First-principles data

gaseous ZrF3(OH), name: trifluoro(hydroxo)zirconium
functional: binary-encounter-Bethe (BEB) theory on G0W0 levels//ωB97X-D3(BJ)
remark: not checked against measurements
peak total electron-impact ionisation cross-section: 9.34 Å²
electron kinetic energy at the ionisation cross-section peak (E_peak): 108 eV

gaseous HfCp(OMe)3, name: (cyclopentadienyl)trimethoxohafnium
functional: binary-encounter-Bethe (BEB) theory on G0W0 levels//ωB97X-D3(BJ)
remark: not checked against measurements
peak total electron-impact ionisation cross-section: 31.3 Å²
electron kinetic energy at the ionisation cross-section peak (E_peak): 77 eV

gaseous SiOClBr, name: bromochlorooxosilicon
functional: binary-encounter-Bethe (BEB) theory on Hartree-Fock orbitals with an ωB97M-V threshold
remark: this method missed its lab check
peak total electron-impact ionisation cross-section: 10.1 Å²

gaseous GeMe, name: methylgermanium
functional: binary-encounter-Bethe (BEB) theory on Hartree-Fock orbitals with an ωB97M-V threshold
remark: this method missed its lab check
peak total electron-impact ionisation cross-section: 7.52 Å²

gaseous Ru(allyl)Br(CO), name: (allyl)bromo(carbonyl)ruthenium
functional: binary-encounter-Bethe (BEB) theory on G0W0 levels//ωB97X-D3(BJ)
remark: not checked against measurements
peak total electron-impact ionisation cross-section: 21.3 Å²
electron kinetic energy at the ionisation cross-section peak (E_peak): 73 eV

gaseous ZrI2, name: zirconium diiodide
functional: binary-encounter-Bethe (BEB) theory on G0W0 levels//ωB97X-D3(BJ)
remark: not checked against measurements
peak total electron-impact ionisation cross-section: 17.1 Å²
electron kinetic energy at the ionisation cross-section peak (E_peak): 52 eV

gaseous La(NHMe)3, name: tris(methylamido)lanthanum
functional: binary-encounter-Bethe (BEB) theory on Hartree-Fock orbitals with an ωB97M-V threshold
remark: not checked against measurements
peak total electron-impact ionisation cross-section: 21.7 Å²
electron kinetic energy at the ionisation cross-section peak (E_peak): 74 eV

gaseous SbH2(NHtBu), name: (tert-butylamido)dihydridoantimony
functional: binary-encounter-Bethe (BEB) theory on Hartree-Fock orbitals with an ωB97M-V threshold
remark: this method missed its lab check
peak total electron-impact ionisation cross-section: 18.3 Å²

gaseous SbH2(NHMe), name: dihydrido(methylamido)antimony
functional: binary-encounter-Bethe (BEB) theory on G0W0 levels//ωB97X-D3(BJ)
remark: this method missed its lab check
peak total electron-impact ionisation cross-section: 11.4 Å²

gaseous IrOF, name: fluorooxoiridium
functional: binary-encounter-Bethe (BEB) theory on G0W0 levels//ωB97X-D3(BJ)
remark: not checked against measurements
peak total electron-impact ionisation cross-section: 8.04 Å²
electron kinetic energy at the ionisation cross-section peak (E_peak): 90 eV

gaseous MoCl2(NMe2), name: dichloro(dimethylamido)molybdenum
functional: binary-encounter-Bethe (BEB) theory on G0W0 levels//ωB97X-D3(BJ)
remark: not checked against measurements
peak total electron-impact ionisation cross-section: 21.0 Å²
electron kinetic energy at the ionisation cross-section peak (E_peak): 70 eV

gaseous SiF(NH2)3, name: triaminofluorosilane
functional: binary-encounter-Bethe (BEB) theory on Hartree-Fock orbitals with an ωB97M-V threshold
remark: this method missed its lab check
peak total electron-impact ionisation cross-section: 10.8 Å²

gaseous W(CO)4(thf), name: tetracarbonyl(tetrahydrofuran)tungsten
functional: binary-encounter-Bethe (BEB) theory on G0W0 levels//ωB97X-D3(BJ)
remark: not checked against measurements
peak total electron-impact ionisation cross-section: 31.6 Å²
electron kinetic energy at the ionisation cross-section peak (E_peak): 80 eV

gaseous IrCp(SMe2), name: (cyclopentadienyl)(dimethyl sulfide)iridium
functional: binary-encounter-Bethe (BEB) theory on G0W0 levels//ωB97X-D3(BJ)
remark: not checked against measurements; a ground state's spin is unsure
peak total electron-impact ionisation cross-section: 33.4 Å²
electron kinetic energy at the ionisation cross-section peak (E_peak): 66 eV

gaseous GaMe(OH2), name: aqua(methyl)gallium
functional: binary-encounter-Bethe (BEB) theory on Hartree-Fock orbitals with an ωB97M-V threshold
remark: this method missed its lab check
peak total electron-impact ionisation cross-section: 9.21 Å²

gaseous CoO, name: cobalt monoxide
functional: binary-encounter-Bethe (BEB) theory on G0W0 levels//ωB97X-D3(BJ)
remark: not checked against measurements
peak total electron-impact ionisation cross-section: 5.91 Å²
electron kinetic energy at the ionisation cross-section peak (E_peak): 102 eV